Simulation summary

* monoclinic HfO2, Zr_{Hf}-La_{Hf} complex, charge +2, spin 3/2, about C1 symmetry, nucleus: Hf with 7 O at 2.00 to 2.30 Å, 7.45 Å from the atom with the most spin: HSE06 (remark: the isotropic part lacks core polarization) principal component of A(¹⁷⁷Hf) with the smallest absolute value -7.12 MHz, principal component of A(¹⁷⁷Hf) with the second-largest magnitude -7.97 MHz, largest-magnitude principal value of the ¹⁷⁷Hf hyperfine tensor -8.72 MHz
* NbSi2 [#180], Cu diffusion via vacancies, on the Nb sublattice, in a pair with one Nb vacancy: RPBE on r²SCAN geometries (remark: the same calculation in r2SCAN missed its lab check; an upper bound) activation energy for diffusion with a frozen-in vacancy concentration 4.19 eV
* rutile SnO2 [#136], N_{O}-N_{O} complex, charge +2, spin 1, about C1 symmetry, nucleus: Sn with 6 O at 2.04 to 2.07 Å, 4.58 Å from the atom with the most spin: r²SCAN on HSE06 geometries local spin population from Voronoi analysis 0.000 electrons
* amorphous In-Ga-Zn-O (In:Ga:Zn = 4:1:1), O atom (bonded to 4 In; 3.94 Å from the defect) at an O vacancy with one H 4.0 Å away (charge -1; as H on metal; the missing O was bonded to 4 In; the metals nearest to the vacant site are In at 1.7 Å, In at 1.9 Å, In at 2.0 Å, Zn at 3.7 Å and Ga at 3.8 Å): r²SCAN (remark: not checked against measurements; a learned potential made the glass; metals trap two of the electrons, and in HSE06 such forms are almost never as stable as charge +1; without the cell's charged background, about 0.2 eV higher per unit of positive charge; with the core hole its sign may differ) ΔEB(O 1s, initial state) with respect to the pristine-film O average -0.04 eV, initial-state O 1s core-level binding energy shift relative to the same atom in the defect-free structure 0.01 eV
* amorphous In-Ga-Zn-O (In:Ga:Zn = 10:1:1), O atom (bonded to 3 In and 1 Zn; 3.49 Å from the defect) at an O vacancy (charge +2; the missing O was bonded to 4 In; nearest metals In at 2.3 Å, In at 2.5 Å, In at 2.5 Å, In at 3.1 Å and In at 3.6 Å): r²SCAN (remark: such values missed their lab check; a learned potential made the glass) ¹⁷O NMR quadrupolar coupling parameter C_Q -1.75 MHz, asymmetry parameter of the nuclear quadrupole interaction 0.77
* V_O with added H near the a-SiO2/a-InGaZnO4 interface, 3.1 Å deep in a-InGaZnO4, measured from interface 2: HSE06 (remark: one site in one model; not checked against measurements) binding energy (positive if bound) relative to interstitial H 6.0 Å into the amorphous InGaZnO4, Fermi level at the CBM of amorphous InGaZnO4 -0.17 eV
* a-SiO2 with 4.1 OH/nm², reaction O-H* + O-TiBr3* → (O)2TiBr2* + HBr (later ligand exchange; following O-H* + TiBr4 → O-TiBr3* + HBr; the grafted Ti is bonded to one O and one OH of the surface), 1.45 nm² supercell: transition-state theory on ωB97M-V//r²SCAN+rVV10 with a CCSD(T) cluster correction (remark: r2SCAN+rVV10 missed its lab check on barriers; one patch of a glass that a learned potential made) log10 of the rate constant in s⁻¹ at 100 °C 3.4, log10 of the rate constant in s⁻¹ at 200 °C 5.2, log10 of the rate constant in s⁻¹ at 300 °C 6.4, log10 of the rate constant in s⁻¹ at 400 °C 7.2
* β-Si3N4 [#176], Vac_{N}-B_{Si} complex, N site with 3 Si ligands, mean bond length 1.73 Å, net spin moment 0 μB when the charge is +2 and 1 μB when it is +1: HISS + one-dimensional multiphonon theory with HSE06 coupling (remark: one charge is never the lowest (negative U); such values missed their lab check badly, and real capture can be far faster) σp (direct multiphonon, 300 K, q = +1) 2.2e-20 cm²